Calculated properties

[r2SCAN+rVV10] cubic antiperovskite Ca3SiO, (100) face: surface energy = 1.2 J/m2
[r2SCAN+D4] La6(NH2)2As5 (space group C2/m): density = 5.49 g/cm³, energy above competing phases = 77 meV/atom, states at Fermi level = 0.16 per eV per atom
[DFT-PBEsol] ScWMo2 (space group P4/nmm): volume = 17 Å³/atom
[r2SCAN+rVV10] Cs5YBi4Te10 (space group C2/m): shear modulus = 16 GPa, Young's modulus = 41 GPa
[DFT (r2SCAN)] orthorhombic platinum silicide (space group Pnma), (011) face: work function = 5.0 eV; vs experiment: PtSi (Pnma): work function 5.4 eV (approximate mid-value of reported values)
[hybrid DFT (HSE06)] RbBa2PCl2 (space group P6_3/mmc): calculated band gap = 2.1 eV
[r2SCAN+rVV10] TlYMgS3 (space group Cmcm): density = 4.58 g/cm³, energy above competing phases = 115 meV/atom, cohesive energy = 4.57 eV/atom
[DFT (r2SCAN)] Mg2TaB4 (space group R-3m): net magnetic moment = 0.0 μB/atom
[r2SCAN+rVV10] ThHfO4 (space group I4_1/a), (001) face: surface energy = 1.6 J/m2
[DFT (r2SCAN)] ZnGa8Al3As12 (space group P-42m): shear modulus = 38 GPa, Young's modulus = 96 GPa
[DFT (r2SCAN)] ordered NaAlTe1.5S0.5 (space group Cmcm): formation energy = -0.9 eV/atom
[band alignment in G0W0 (on r2SCAN's bands)] K2NaYF6 (space group P2_1/c), (110) face (remark: about 1.7 eV more on a face of like energy): ionisation energy by G0W0 at the most stable face = 10.60 eV, electron affinity by G0W0 at the most stable face = -1.00 eV
[DFT (r2SCAN)] Zr3FeSb3 (space group Cmc2_1): net magnetic moment = 0.0 μB/atom
[r2SCAN+rVV10] Mg8MoCd7Sn15BAs32 (space group P1): formation energy = -0.2 eV/atom
[DFT (r2SCAN)] Mn8Pt7B (space group I4/mmm): formation energy = -0.5 eV/atom
[DFT (r2SCAN)] TiTa3Si2 (space group Cmmm), (130) face: surface energy = 2.7 J/m2
[r2SCAN+rVV10] KYO2 (space group R-3m): calculated band gap = 4.5 eV
[DFT (r2SCAN)] NaReO3 (space group P2_1/m): formation energy = -1.8 eV/atom
[r2SCAN+DMFT at 600 K with a fixed double counting, paramagnetic] Cr3Si-type V3Ni, double counting: fixed, kelvin: 600: paramagnet's gap by DMFT = 0.0 eV, mass enhancement by DMFT = 1.30, electronic heat capacity coefficient γ by DMFT, per formula unit = 15.7 mJ/(mol K²), paramagnet's largest lasting local moment along one axis by DMFT = 0.24 μB, largest instantaneous local moment along one axis by DMFT = 1.86 μB; vs experiment: V3Ni (A15, Pm-3n): band gap 0 eV (a metal, no gap)
[DFT (r2SCAN)] NiPd3Si4 (space group P2_1/m), (011) face, spin-restricted: work function = 4.8 eV
[r2SCAN+D4] Ta5SeS (space group P4/nmm), (001) face: surface energy = 0.2 J/m2
[DFT (r2SCAN)] epsilon-Fe2N-type ditungsten carbide: bulk modulus = 354 GPa
[DD-RSH-CAM with spin-orbit coupling] BaAg2SiSe4 (space group I222): calculated band gap = 1.7 eV; vs experiment: BaAg2SiSe4 (tetragonal, I-42m): band gap 1.83 eV
[r2SCAN+rVV10] Cu2HgAl2Te5 (space group C222): net magnetic moment = 0.0 μB/atom